Calculated properties

Sr2Cu in Pnma, (010) surface, 4.3 Å film by r2SCAN+SOC -> calculated band gap 0.00 eV
Ca1 In2 Ir1(001) surface in Cmcm, d_slab = 8.0 Å by HSE -> calculated band gap 0.00 eV
Ga1 O3 Si1 in P-31m by r²SCAN -> calculated band gap 4.53 eV
Br1 H1 S1 Tl2 in P21/m by LDA -> calculated band gap 1.58 eV
Cd2 Pb1 Se3(010) surface in C2/c, d_slab = 18.5 Å by LDA -> calculated band gap 0.38 eV
L10 TaIr(110) surface, d_slab = 10.1 Å by GGA-PBEsol -> calculated band gap 0.00 eV
C2 Hf2 N3 Zr3 in I4/mmm by HSE -> calculated band gap 0.00 eV
C4 O1 Ti5 in Immm by r2SCAN+rVV10 -> calculated band gap 0.00 eV
InBi3SSeTe4 in Cm by r2SCAN+D3(BJ) -> calculated band gap 0.74 eV
Ca2Hf3O8 in C2/m, (100) surface, 5.2 Å film by HSEsol -> calculated band gap 4.46 eV
Cu1 Ti1 Zr1(100) surface in P4/nmm, d_slab = 6.1 Å by HISS -> calculated band gap 0.00 eV
O6 Ta2 V1(100) surface in P42/mnm, d_slab = 9.5 Å by HSE (remark: not the ground state) -> calculated band gap 1.40 eV